DFT results

| Crystal | Space group | System | Functional | Result |
|---|---|---|---|---|
| trigonal Rh2Sn6Ge | P-3m1, #164 | - | PET-MAD, harmonic, on a structure that the potential relaxed and DFT didn't | lowest Γ-point optical phonon frequency from a machine-learned potential (negative if imaginary) 6 cm⁻¹; highest Γ-point phonon frequency without LO-TO splitting (machine-learning potential) 251 cm⁻¹; phonon ω_min over cell-doubling q (ML potential, < 0 if imaginary) 3 cm⁻¹; frequency of the most unstable phonon mode with a machine-learned interatomic potential (negative, or 0 if all modes are stable) 0 cm⁻¹; highest phonon frequency from a machine-learned interatomic potential 251 cm⁻¹; mean phonon frequency ⟨ω⟩ (MLIP) 130 cm⁻¹ |
| trigonal Al2WO6 | P-31m, #162 | - | r2SCAN meta-GGA | net spin moment 0.00 μB per atom |
| monoclinic Li9Al13Cr6O30 | P2/m, #10 | - | r2SCAN+U | mass density 3.78 g/cm3 |
| LiMg2V3Fe2Ir4 | P-3m1 | - | r2SCAN meta-GGA | volume per atom 13.4 Å3/atom |
| monoclinic SrAgNbO4 | Pc, #7 | - | r2SCAN meta-GGA | mass density 5.70 g/cm3; energy above the lowest-energy combination of other phases 25 meV/atom; energy of cohesion 5.73 eV per atom |
| orthorhombic RuTa3S8 | Imm2, #44 | - | the RPA on formation and cohesion (on r2SCAN's orbitals) | RPA atomization energy per atom 5.37 eV per atom; E_f (RPA) -0.98 eV per atom |
| GaCrGeS5 | P-1 | - | r2SCAN+rVV10 | volume per atom 20.7 Å3/atom |
| orthorhombic YbBeCl4 | Pnna, #52 | start: r²SCAN | derived from DFT (r2SCAN) | r²SCAN bandgap before the G₀W₀ correction 1.87 eV |
| tetragonal MnCoAl | P42/mnm, #136 | (310) surface plane | r2SCAN meta-GGA | γ_surf 2.16 J/m² |
| monoclinic Li4Cr3Nb2V3O16 | Cm, #8 | - | r2SCAN+U | net spin moment 0.00 μB per atom |
| Ca2TaTe4 | Pbam | - | r2SCAN meta-GGA | mass density 5.91 g/cm3; energy above the lowest-energy combination of other phases 189 meV/atom; energy of cohesion 4.12 eV per atom |
| orthorhombic InPaO4 | Pbcn, #60 | - | r2SCAN meta-GGA | E_form -2.97 eV per atom |